Calculated properties

Calculations on Sb on Y's site in cubic Y2O3 (Ia-3) (in its lowest form at each charge) with DD-r²SCAN (remark: not checked against measurements) yield a lowest of the three principal elastic dipole components, charge +2, Fermi level pinned to the VBM (positive = lattice dilation) of -10.6 eV, a middle eigenvalue of the elastic dipole tensor, charge state +2, E_F at the valence band maximum (positive for lattice expansion) of -10.6 eV and a largest eigenvalue of the defect force-dipole tensor at charge +2, with the Fermi level at the valence band edge (positive when the defect expands the lattice) of -7.6 eV.

Calculations on the band of the bend of OH bonded to Ga (mixed with the bend of OH bonded to two Zn; the higher in wavenumber of 2 such; one mode per cell) at the reacting site after the step O-H* + AlMe3 → O-AlMe2* + CH4 on a-InGaZnO4 surface at a coverage of 6.9 OH/nm² (1.2 nm² supercell) with PBEsol (remark: not checked against measurements; one small patch, and a learned potential made the glass; the product may have lower forms) yield an infrared intensity I_⊥ (per cell, field perpendicular to the surface plane) of 1.8 km/mol.

Calculations on Pd replacing Hf in monoclinic hafnium oxide (charge +2, spin 1, about C1 symmetry, nucleus: Hf with 7 O at 2.02 to 2.29 Å, 2.29 Å from the atom with the most spin) with HSE06 yield a spin density integrated over the atom's Voronoi cell of -0.020 electrons, a local s-channel spin population (PAW-sphere projection) of -0.001 electrons, a PAW-sphere p spin population of the atom of -0.001 electrons and a d-projected spin magnetization within the atom's PAW sphere of -0.019 electrons.

Calculations on the gas-phase proton-transfer reaction Ni(NH2)Cl + NH3 → Ni(NH2)2 + HCl with ωB97X-D3(BJ) yield a molar reaction entropy Δ_rS at T = 298 K and p = 1 bar of -12.4 J/(mol K) and a ΔZPE of reaction of -8.9 kJ mol⁻¹.

Calculations on a single Ir adatom on bare InP(110) with r²SCAN+rVV10 in VASP (remark: this method missed its lab check on barriers; the adatom is metastable, as it's lower once it enters or rearranges the surface; it may sink or react before it hops; it lies within the top layers, so is no ordinary adatom; probably depends on the cell's size) yield an E_a for hopping along the fast-diffusion direction of 0.465 eV.

With rev-vdW-DF2, we obtain for the band of the Si-O stretch of OH bonded to Si (one mode per cell) at the reacting site after the step O-Hf(C5H5)(NMe2)(OH)* + H2O → O-Hf(C5H5)(OH)2* + HNMe2 (earlier: HfCp(NMe2)3 binds at O-H and loses NMe2 as HNMe2, then H2O replaces the grafted group's NMe2 with OH, releasing HNMe2) on Q³ α-cristobalite SiO2(101) surface (4.9 SiOH nm⁻²) (1.6 nm² supercell) (remark: not checked against measurements; the product may have lower forms) an infrared intensity I_⊥ (per cell, field perpendicular to the surface plane) of 50 km/mol.

Calculations on IrF3/Ir(100) with optB88-vdW//rev-vdW-DF2 (remark: the same calculation in rev-vdW-DF2 missed its lab check on binding energies) yield a harmonic-oscillator adsorption free energy at 10 Pa, 200 °C of -3.03 eV, a harmonic-oscillator adsorption free energy at 10 Pa, 300 °C of -2.75 eV and a harmonic-oscillator adsorption free energy at 10 Pa, 400 °C of -2.46 eV.

With PBEsol, we obtain for a single Os adatom on monolayer 1T-HfS2 (remark: the same calculation in r2SCAN+rVV10 missed its lab check on metal adatoms) an atomic adsorption energy with respect to the isolated atom (negative means binding) of -6.143 eV.

Calculations on CH3CH(CH3)OH adsorbed on Mo(110) precovered with 10.7 F per nm² (1.12 nm² cell) with rev-vdW-DF2 (remark: this method missed its lab check on clean surfaces; the layer has a lower arrangement that the search missed) yield an E_ads (negative if bound) of -1.48 eV and a coverage-induced change in adsorption energy from the clean surface (positive if weaker) of -0.46 eV.

Calculations on the reaction Ge-Ge + CH3OH → Ge-OCH3 + H-Ge of one molecule with one Ge-Ge bond in non-crystalline GeSe (at one 2.52 Å bond picked for a low transition state and for a low product, with the attacked Ge bonded to 3 Se and 1 Ge, and the leaving Ge to 2 Se and 2 Ge at angles of 96°, 102° and 140° to the bond, with the molecule beside it, before it reacts) with r²SCAN+rVV10 (remark: a learned potential made the glass) yield a distance of the leaving Ge from the Ge under attack of 2.56 Å, an interatomic distance from the attacked Ge center to the O of the reacting molecule of 4.22 Å, an interatomic distance between the reacting molecule's O and the migrating H of 0.98 Å and a d(Ge_leaving–H_transferred) of 3.76 Å.

With PBEsol, we obtain for randomly placed Mo atoms on Al sites in CuAl2 (I4/mcm) (11.9 per 100 lattice sites, or 18% of the Al sites) (remark: a cell changed shape, which a film might not allow) a ρ of 5.54 g/cm^3 and a volume dilatation referred to a perfect lattice of as many sites (uncertain by no less than 0.5 percentage points) of -2.0 %.

With ωB97X-D3(BJ), we obtain for the transition state of the gas-phase protolysis Pt(CH3)2Cp(OH) + H2O → Pt(CH3)Cp(OH)2 + CH4 (on the singlet surface) a magnitude of ν_imag of 1053 cm^-1, a bond length d_Pt–H of the additional bond between the two reacting species of 1.84 Å, a Mayer bond order of the extra platinum–hydrogen bond connecting the two reactant fragments of 0.15 and a Hirshfeld charge of the first reactant fragment of 0.16 e.